Ca(VO)2(PO4)2 in Fdd2, temperature: 600 by Boltzmann equation in the hybrid HSE06 => average fractional linewidth Γ/ω at T = 600 K from the HSE06 phonon BTE 5.20 %, proportion of lattice thermal conductivity due to interband phonon tunnelling at 600 K (Boltzmann transport, HSE06) 41.61 %